compound	symmetry	case	theory	remark	result
Cu2O(100) with 5.6 bridging OH per nm² (a model of copper's native oxide)	-	reaction C6H6N* + H2 → aniline + H* at a full inhibitor layer of aniline (bound by aniline + OH* → C6H6N* + H2O; 4.2 per nm²), 1.43 nm² cell	optB88-vdW//r²SCAN+rVV10	r2SCAN+rVV10 missed its lab check on layers' densities and losses	reaction energy (from the separated reactants to the adsorbed products) 0.47 eV; reaction energy (from the separated reactants to the separated products) 0.80 eV; desorption energy of the gaseous product 0.34 eV
orthorhombic hafnium(IV) oxide	Pca21, #29	hafnium-site vacancy, total magnetic moment 0 μB for q = 0 and 1 μB for q = -1	HSE06	the same atoms are lower as another defect; a lower electronic state was found; one vibration describes it poorly; such values missed their lab check	Huang Rhys factor (charge 0, from the geometry of charge -1) 29; effective phonon energy (charge 0, along the 0/-1 configuration coordinate) 82 meV; Huang Rhys factor (charge -1, from the geometry of charge 0) 130; effective phonon energy (charge -1, along the 0/-1 configuration coordinate) 32 meV
the Ca vacancy on Ca/Si-terminated R-3m CaSi2(10-11)	-	ideal cut, lowest-energy termination	RPBE	the same calculation in r2SCAN missed its lab check on pure metals' adatoms; a lower path may exist; uses lower magnetic states in which it wasn't relaxed; this ideal face wouldn't be stable in equilibrium	migration barrier (across [010]) 2.14 eV; activation energy of diffusion, formation plus migration (across [010], stoichiometric crystal at 300 °C) 2.45 eV
indium gallium oxide (amorphous, 3 In per 1 Ga)	-	O atom (bonded to 1 In and 2 Ga; 2.83 Å from the defect) at an O vacancy holding one H (charge +1; as H on metal; the missing O was bonded to 2 In and 2 Ga; nearest metals Ga at 2.0 Å, In at 2.1 Å, Ga at 2.3 Å, In at 2.7 Å and Ga at 3.3 Å)	r2SCAN	such values missed their lab check; a learned potential made the glass	quadrupole coupling C_Q of ¹⁷O 4.81 MHz; field-gradient asymmetry η 0.40
orthorhombic ScPtGa	Pnma, #62	r2SCAN cell and atomic positions, with c > a > b	LAK + Boltzmann transport with a constant mean free path	not checked against measurements	transverse orbital magnetoresistance Δρ/ρ (averaged over three axes, with field times mean free path at 100 T nm) 2.3 %; transverse orbital magnetoresistance Δρ/ρ (averaged over three axes, with field times mean free path at 1000 T nm) 50 %; longitudinal orbital magnetoresistance Δρ/ρ (averaged over three axes, with field times mean free path at 100 T nm) 0.95 %; longitudinal orbital magnetoresistance Δρ/ρ (averaged over three axes, with field times mean free path at 1000 T nm) 16 %
tetragonal PbTiO3	P4mm	Zr on Pb's site, with the pure elements as reservoirs	rev-vdW-DF2 with HSE06 band edges	not checked against measurements	formation energy with Fermi level in mid gap -4.96 eV; most stable charge with Fermi level in mid gap 2 e
amorphous oxide with a metal composition of In:Ga:Zn = 3:1:2	-	O atom (bonded to 2 In, 1 Ga and 1 Zn; 3.63 Å from the defect) at interstitial H (charge -1; as a hydroxyl; nearest metals Ga at 2.4 Å, In at 2.6 Å, Zn at 2.7 Å, In at 2.7 Å and In at 2.9 Å)	r2SCAN	such values missed their lab check; a learned potential made the glass; metals trap two of the electrons, and in HSE06 such forms are almost never as stable as charge +1; includes a lasting rearrangement of the glass	quadrupole coupling C_Q of ¹⁷O -2.07 MHz; field-gradient asymmetry η 0.67
lone tantalum atom on a free-standing one-layer 1T-PtS2 membrane with one missing S atom in the top face	-	adsorption site on approach from below	r²SCAN+rVV10	this method missed its lab check	height above the sheet's mid-plane -2.13 Å
anti-NiAs-type niobium(III) nitride	-	structure optimized with r2SCAN	PBEsol + Boltzmann transport with a constant mean free path	the same calculation in r2SCAN missed its lab check; a component's sign depends on the scattering that is assumed	ordinary weak-field Hall coefficient at 295 K (negative if electron-like) (field along a) 4.70 ×10⁻¹⁰ m³/C; ordinary weak-field Hall coefficient at 295 K (negative if electron-like) (field along c) 2.19 ×10⁻¹⁰ m³/C; ordinary weak-field Hall coefficient at 295 K (negative if electron-like) (averaged over directions) 3.86 ×10⁻¹⁰ m³/C
clean (100) surface of MgO	-	ligand transfer O* + CCl4 → O-CCl3* + Cl*, which hands Cl to a top Mg atom (originally bonded to 5 O), A = 1.41 nm² per surface cell	r²SCAN+rVV10	a structure isn't fully relaxed; its electronic state is in doubt; the saddle may be that of another motion	zero-point correction to the activation barrier (from the adsorbed state) -0.02 eV; zero-point correction to the transition-state energy (relative to the separated reactants) 0.00 eV
tetragonal tantalum monophosphide	I41md, #109	freestanding NW (wire axis ∥ [110], D = 0.92 nm), 20 atoms per unit cell, composition Ta10P10	r2SCAN	-	mean change in bond length on relaxing from the ideal cut 0.3 %; largest distance between nuclei across the wire 7.8 Å
amorphous oxide with a metal composition of In:Ga:Zn = 4:2:3	-	O atom (neighbours Ga at 1.86 Å (which has 4 O), Ga at 1.90 Å (4 O), In at 2.18 Å (5 O); 2.46 Å from the defect) at an O vacancy (charge 0; the missing O was bonded to 3 In; nearest metals In at 1.6 Å, In at 2.0 Å, In at 2.2 Å, Ga at 3.0 Å and Zn at 3.2 Å)	r2SCAN	such values missed their lab check; a learned potential made the glass	quadrupole coupling C_Q of ¹⁷O 4.42 MHz; field-gradient asymmetry η 0.41
thermal ALD of CoSi2 on Si-terminated CoSi2(111) from CoCp(CO)2, then SiHCl3, then H2	-	doses: 10 Pa for 2 s then 100 Pa for 10 s then 100 Pa for 10 s, with 5 s purges	a mean-field microkinetic model on r²SCAN+rVV10//rev-vdW-DF2 (worse than guessing on published processes)	this model missed its lab check; growth from the precursor alone may be false; the model has no sink for the precursor's carbon, so any that stays limits growth; saturation is unsure, as dense layers rebuild the surface; no growth of CoSi2, with solid C favoured; that may be false, as this functional puts deposition too far uphill	net Co growth per cycle (100 °C) 0.00 atoms/nm²; net Si growth per cycle (100 °C) 0.00 atoms/nm²; net Co growth per cycle (200 °C) 0.00 atoms/nm²; net Si growth per cycle (200 °C) 0.00 atoms/nm²
low-density amorphous InGaZnO4 (5.24 g/cm³)	-	Zn atom (bonded to 3 O; 3.35 Å from the defect) at an O vacancy holding one H (charge -1; as H on metal; the missing O was bonded to 1 In, 1 Ga and 1 Zn; nearest metals Zn at 1.5 Å, Ga at 1.9 Å, In at 2.2 Å, Zn at 2.7 Å and In at 3.1 Å)	LAK on r²SCAN geometries	such values missed their lab check; a learned potential made the glass; metals trap two of the electrons, and in HSE06 such forms are almost never as stable as charge +1	quadrupole coupling C_Q of ⁶⁷Zn 46.7 MHz
initially bare Si(100), with buckled dimers (p(2×2)), then modified (added HF: 0.8 per nm²)	-	recoil ejection of H from the surface, kick along the outward normal to the H atom, which has 1 H-Si bond to the surface and lies 0.07 Å below the highest atom, 1.18 nm² cell at 0 K	RPBE on r²SCAN geometries	the same calculation in r2SCAN missed its lab check on differences between elements' cohesive energies	frozen-atom removal energy (to take neutral H far away with every atom frozen) 3.31 eV
Pb2ZrTiO6	R3m	interstitial P, in the growth that favours it most, with chemical potentials relative to the elements of -3.52 eV for P	r²SCAN with HSE06 band edges	a lower state may be missing; not checked against measurements	formation energy with Fermi level at valence band top (charge -2) 13.78 eV